Hole-type charge carriers in Sr₂MgH₆ (space group P-3m1) was studied in HSE06 + SOC, where its S (300 K, doping 1e+18 cm⁻³) equals 622 μV/K, its S (300 K, doping 1e+19 cm⁻³) equals 424 μV/K, its S (300 K, doping 1e+20 cm⁻³) equals 228 μV/K and its S (300 K, doping 1e+21 cm⁻³) equals 56 μV/K.
Within DFT-r2SCAN, CaAlGeF (space group P4/nmm) (remark: may be too low, without LO-TO splitting) is found to have a highest lattice vibrational frequency of 395 1/cm.
CsHS₂O₇ (space group P-1) was studied in DFT-r2SCAN, where its highest lattice vibrational frequency equals 2874 1/cm, its maximum ωLO(Γ) equals 2874 1/cm, its phonon band centre equals 587 1/cm, its first-moment Debye temperature equals 1126 K, its width of the largest phonon bandgap equals 1361 1/cm and its zero-point vibrational energy (ZPVE) equals 109.1 meV/atom.
Electrons in Li3DySb2 (space group P-3m1) was studied in DFT-HSE06, where its S (300 K, doping 1e+18 cm⁻³) equals -155 μV/K, its S (300 K, doping 1e+19 cm⁻³) equals -269 μV/K, its S (300 K, doping 1e+20 cm⁻³) equals -111 μV/K and its S (300 K, doping 1e+21 cm⁻³) equals -37 μV/K.